First-principles data

r2SCAN predicts that SrTiSn₃ (P6₃/mmc, hexagonal) has a principal component of the electric field gradient at the strontium site of 0.40 ×10²¹ V/m², an asymmetry parameter of the electric field gradient at Sr of 0.01, a Sr NQCC (absolute value) of 2.92 MHz, a highest Sr NQR frequency of 0.486 MHz, a principal component of the electric field gradient at the titanium site of -2.70 ×10²¹ V/m² and an asymmetry parameter of the electric field gradient at Ti of 0.02.
r2SCAN+U gives Fr₂LiCoF₆ (C2/m, monoclinic) a principal component of the electric field gradient at the lithium site of 0.156 ×10²¹ V/m², an asymmetry parameter of the electric field gradient at Li of 0.56, a Li NQCC (absolute value) of 0.151 MHz and a highest Li NQR frequency of 0.079 MHz.